Computed values

crystal  space group  system  theory  remark  change in relaxed work of separation per H atom (bulk-to-surface segregation energy, negative if embrittling) [eV]  relative change in relaxed work of separation with respect to the pure crystal [%]  relaxed work of separation W<sub>sep</sub> (both surfaces combined) [J m⁻²]
Si  Fd-3m  cleavage along a (111) plane decorated with H interstitials, Γ_H = 1.95 nm⁻² (1 per 4 primitive 2D cells), cell charge q = 0, cleaved between atomic planes spaced by 2.36 Å  HSE06 on r2SCAN geometries  not checked against measurements; may depend on the slab's thickness; less certain, as the guest may lift the face's reconstruction  -2.60  -26.5  2.25